GGA-PBE predicts that the (100) surface plane of tetragonal LaCu2Ge2 (space group I4/mmm, No. 139) (film thickness 4.2 Å) has a workfunction of 3.8 eV.

r2SCAN meta-GGA predicts that the (11-20) surface plane of trigonal Si3C2Sn (space group P3m1, No. 156) (film thickness 5.3 Å) has a workfunction of 4.8 eV.

GGA-PBE predicts that the (0001) surface plane of hexagonal WRh3 (space group P6_3/mmc, No. 194) (film thickness 8.8 Å) has a workfunction of 5.2 eV.

GGA-PBEsol predicts that a thin film exposing the (10-10) face of BN (boron nitride) (approx. thickness 9 Å, Al instead of the outermost B) has a workfunction of 3.9 eV.